formula	space group	method	formation enthalpy [eV per atom]
rhombohedral NiAl2ZrN4	R3m	DFT (r2SCAN)	-1.20
cubic Li7VAl7Si8	F-43m	DFT (r2SCAN)	-0.14
orthorhombic Ge2S3F2	C2221	r²SCAN+rVV10	-1.14
hexagonal MgInZrN3	P63mc	DFT (r2SCAN)	-1.00
Mn2MoO6	Aea2	r²SCAN+U	-1.86
NaAgSiF6	P-31c	DFT (r2SCAN)	-2.89
triclinic GdLuY2RuBr5	P1	DFT (r2SCAN)	-1.57
trigonal Sn5Ge4	P3	DFT (r2SCAN)	0.06
monoclinic PtV2Te3	Cm	r²SCAN+rVV10	-0.53
orthorhombic Ru2Pd3Sb5	Pnma	r²SCAN+rVV10	-0.33
trigonal NiSnSb2S6	P-3m1	r²SCAN+rVV10	-0.35
hexagonal ZrFeSi	P-62m	DFT (r2SCAN)	-0.68